When ClF3 adsorbed on the clean Ta(110) surface (coverage 0.81 per nm², reacted: split into Cl (on Ta) and 3 × F (on Ta), 3 Cl-F bonds opened) is calculated with r2SCAN+rVV10, the nonlocal dispersion term of the adsorption energy is -0.39 eV.

We ran r2SCAN+rVV10 on hexafluorobutadiene adsorbed on fluorinated bixbyite In2O3(111), with 3.4 bridging F per nm² (coverage 0.56 per nm², intact) (remark: electrons probably enter the slab's conduction band, so it's sensitive to the cell and method; a lower structure may have been missed; a bond of the surface opens) and found that its nonlocal dispersion term of the adsorption energy is -0.54 eV.

We ran r2SCAN+rVV10 on aniline adsorbed on fluorinated rutile GeO2(110), with 5.6 terminal F and 5.6 bridging F per nm² (coverage 0.93 per nm², intact) (remark: the gap nearly closes, so it's sensitive to the cell and method) and found that its nonlocal dispersion term of the adsorption energy is -0.40 eV.